Calculated properties

crystal	symmetry	theory	result
CsYSeO₃Cl₂	P2₁/c	r²SCAN+rVV10	Se–O nearest-neighbor distance 1.67 Å; Y–O nearest-neighbor distance 2.27 Å; Y–Cl nearest-neighbor distance 2.63 Å; Cs–O nearest-neighbor distance 3.16 Å
ZnPd₂RhSc₄	R3̄m	r²SCAN	Sc–Rh nearest-neighbor distance 2.78 Å; Sc–Pd nearest-neighbor distance 2.80 Å; Sc–Zn nearest-neighbor distance 2.87 Å